Computed values

- amorphous SiO2 (1.4 free OH per nm²), ligand transfer O* + SO2Cl2 → O-SO2Cl* + Cl*, which hands Cl to a top Si atom (originally bonded to 4 O), 1.45 nm² supercell: RPBE//r2SCAN+rVV10 (remark: not checked against measurements; one patch of a glass that a learned potential made; the site is in a strained three-membered ring; the surface is metastable, as it has a lower form) reactant adsorption energy before reaction (negative means binding) 0.29 eV, energy of the product relative to the separated reactants -0.24 eV, reaction energy relative to the separated reactants, at the most favorable site found -0.38 eV
- (100)-(2×1) Si0.5Ge0.5 with one Cl on each dimer atom, etch step (*Ge)(*GeCl)(*Si)SiCl + Cl2(g) → (*Ge)(*GeCl)SiCl2 + *SiCl (Cl2 breaking the Si-Si back bond), 1.22 nm² supercell: ωB97M-V//r2SCAN+rVV10 (remark: not checked against measurements; one random arrangement of the alloy) reactant adsorption energy before reaction (negative means binding) -0.19 eV, energy of the product relative to the separated reactants -1.97 eV
- fluorinated (0001)-oriented alpha-phase Al2O3, fluorine areal density 15.3×10¹⁴ cm⁻², ligand transfer F* + SiCl4 → Cl* + SiFCl3, which hands Cl to a top Al atom (originally bonded to 3 O and 3 F; already with 1 Cl in place of as many F), 1.37 nm² supercell: r2SCAN+rVV10 (remark: not checked against measurements) reactant adsorption energy before reaction (negative means binding) -0.32 eV, reaction energy ΔE = E(separated products) − E(separated reactants), lowest-energy surface structure found 0.80 eV
- H-passivated Si(001)-2×1, except at the reaction site, with a single subsurface Sb atom just below that site, reaction SiH2Cl2(g) → SiH2Cl* + Cl* (dissociative adsorption) at the two atoms of one dimer (bare Si and bare Si), 2.36 nm² supercell: rev-vdW-DF2//r2SCAN+rVV10 (remark: not checked against measurements) reactant adsorption energy (negative if bound) -0.38 eV, E(product) − E(separated reactants) -1.44 eV
- Cl-covered Si(110), reaction GeCl2(g) + Cl* → GeCl3* (insertion in a surface bond) at a surface Si atom, 1.25 nm² cell: RPBE//r2SCAN+rVV10 (remark: not checked against measurements; includes the strain of a crowded layer) reactant adsorption energy (negative if bound) 0.19 eV, E(product) − E(separated reactants) 1.25 eV
- OH-terminated amorphous HfO2 (6.7 OH/nm²), reaction O-H* + Ta(NMe2)5 → O-Ta(NMe2)4* + HNMe2 (first ligand exchange), 1.19 nm² supercell: RPBE//r2SCAN+rVV10 (remark: not checked against measurements; a more strongly bound state lies off this path; one patch of a glass that a learned potential made) reactant adsorption energy (negative if bound) 0.56 eV
- unpassivated GaN(10-10) surface, reaction HfCl4 → HfCl3* + Cl* (dissociative adsorption), 0.99 nm² supercell: r2SCAN+rVV10 (remark: not checked against measurements) reactant adsorption energy (negative if bound) -3.96 eV, E(product) − E(separated reactants) -3.67 eV
- SnF4(001), ligand transfer F* + Al(CH3)3 → CH3* + AlF(CH3)2, which hands CH3 to a top Sn atom (originally bonded to 6 F), 1.65 nm² cell: RPBE//r2SCAN+rVV10 (remark: not checked against measurements; its electronic state is in doubt) reactant adsorption energy before reaction (negative means binding) 0.26 eV
- bare W(110), reaction Ru(dmbd)(CO)3 → Ru(dmbd)(CO)2* + CO* (dissociative adsorption; dmbd = 2,3-dimethylbutadiene), 1.13 nm² cell: rev-vdW-DF2//r2SCAN+rVV10 (remark: not checked against measurements) reactant adsorption energy (negative if bound) -4.95 eV, E(product) − E(separated reactants) -4.61 eV
- α-AlF3(01-12) at its sixfold site, ligand transfer F* + TiCl4 → Cl* + TiFCl3, which hands Cl to a top Al atom (originally bonded to 6 F), 1.92 nm² cell: rev-vdW-DF2//r2SCAN+rVV10 (remark: not checked against measurements) reactant adsorption energy before reaction (negative means binding) -1.22 eV, ΔE (separated reactants → separated products) 0.14 eV, E(adsorbed products) − E(separated reactants) -0.72 eV, energy to desorb the gaseous product 0.86 eV
- hydrogen-covered Si(001)-(2×1) surface, apart from the reaction site, with one arsenic atom in the nearest equivalent top-layer site that has no bond to the reaction site, reaction SiH2Cl2(g) → SiH2Cl* + Cl* (dissociative adsorption) at the two atoms of one dimer (bare Si and bare Si), As with no H attached, in-plane cell area 2.36 nm2: HSE06-D3(BJ)//r2SCAN+rVV10 (remark: not checked against measurements) reactant adsorption energy (negative if bound) -0.56 eV, E(product) − E(separated reactants) -2.60 eV
- hydroxylated rutile SnO2(110), with 4.7 terminal OH and 4.7 bridging OH per nm², reaction O-H* + InCl3 → O-InCl2* + HCl (first ligand exchange), 1.29 nm² cell: r2SCAN+rVV10 (remark: not checked against measurements; sensitive to the slab's thickness) reactant adsorption energy (negative if bound) -1.85 eV, reaction energy from separated reactants to separated products, best site found -0.67 eV
- a-Si3N4 with coverages of 4.3 nm⁻² for F and 4.3 nm⁻² for NH, etch step (*N)3SiF + HF(g) → (*N)2SiF2 + *NH (HF breaking the Si-N back bond), Si site with initial bond lengths Si-F 1.58 Å and Si-N 1.73, 1.77, 1.80 Å, breaking the 1.80 Å bond, 1.16 nm² cell: RPBE//r2SCAN+rVV10 (remark: not checked against measurements; one patch of a glass that a learned potential made; one site of one small amorphous model; the surface is metastable, as it has a lower form) E_ads of the reactant (negative if bound) -0.24 eV
- AlN(10-10) surface terminated by one NH2 per top-layer Al and one H per top-layer N, reaction N-H* + TiCl4 → N-TiCl3* + HCl (first ligand exchange), 0.93 nm² supercell: HSE06-D3(BJ)//r2SCAN+rVV10 (remark: not checked against measurements) reactant adsorption energy (negative if bound) -1.90 eV
- 4H-SiC(11-20) with H on all other sites, reaction SiF4(g) → SiF3* + F* (dissociative adsorption; SiF3 goes to the C atom and F to the Si atom) at two bonded surface atoms (bare Si and bare C), 1.07 nm² supercell: rev-vdW-DF2//r2SCAN+rVV10 (remark: not checked against measurements) reactant adsorption energy (negative if bound) -0.28 eV, E(product) − E(separated reactants) -2.51 eV
- H-covered GaP(001)-2×2, reaction Mg(C5H5)2(g) + H* → MgC5H5* + C5H6(g) (exchange with a surface group; the molecule's C atom bonds to the surface group's H atom, and the rest of the molecule stays on the surface) at a surface P atom, one H on each dimer, 1.18 nm² cell: RPBE//r2SCAN+rVV10 (remark: not checked against measurements) reactant adsorption energy (negative if bound) 0.75 eV, energy of the separated products relative to the separated reactants 0.30 eV, reaction energy excluding product desorption (separated reactants to adsorbed products) 0.71 eV, desorption energy of the volatile product -0.40 eV